Ag8Cu7Al in P3m1; EAM (force field) (remark: without LO-TO splitting); ω_max(Γ): 267 cm^-1
SrZn2P2 in P-3m1; PBE; atomic volume: 20.9 Å3/atom
PtTe2, isolated sheet, +2% equibiaxial in-plane strain; HSE06@PBE; theoretical minimum direct band gap: 1.205 eV
Cd4SeTe3 in Cm, +1.2% biaxial strain in the (100) plane; r2SCAN; electron band mass: 0.09 m_0
rhombohedral Al4C3 in R-3m, +1% uniaxial strain along [0001]; PET-OMAD-S (machine-learned potential); E_strain: 1.180 meV atom⁻¹; uniaxial stress (tension positive): 3.305 GPa
BeGa2O4 in P21/m, +2.4% biaxial strain in the (001) plane; r2SCAN; atomic volume: 11.5 Å3/atom
alpha-SnO, initially P4/nmm; PBE+D3(BJ); C33: 40.06 GPa; C44: 28.96 GPa
Sr2HfTiO6 in P4/mmm; r2SCAN (remark: doubtful); harmonic mean of the directional hole effective masses: 1.329 m_0
SrZnOsO4 in I4mm, at p = 6 GPa; PBEsol; DOS within ~0.2 eV of EF: 0.419 states/eV per atom
Au2AgSn in P-6m2; LDA; atomic volume: 20.6 Å3/atom
MoCo2 in Fd-3m, -0.75% uniaxial strain along [001]; PBEsol; D_calc: 10.16 g/cm^3; mean distance to the closest neighbouring atom: 2.438 angstrom; shortest Mo–neighbor distance in the first coordination shell: 2.698 angstrom; maximum first-shell Mo–neighbour separation r_max: 2.832 angstrom; mean ε_trans: 0.230 %
Ga4Br7 in R-3m; r2SCAN; atomic volume: 32.0 Å3/atom
SnS2 in I-42d; PBE+D3(BJ); formation energy per atom: -0.44 eV/atom [experiment: SnS2 (berndtite, P-3m1): formation enthalpy = -153.6 kJ/mol (298 K)]
PbGe15 in P3m1; PET-OMat-S (machine-learned potential); atomic volume: 25.1 Å3/atom
wurtzite MgS; PBE; wavenumber of the lowest-lying optical phonon at the Brillouin zone centre (negative if imaginary): 89.02 cm^-1; relative permittivity εr (electronic contribution, averaged over directions): 4.015 [experiment: MgS (rock salt, Fm-3m): electronic permittivity = 5.1]
Ti2SSe3, isolated sheet, fixed Sn2SSe3 cell; r2SCAN+rVV10; VBM depth below vacuum: 6.34 eV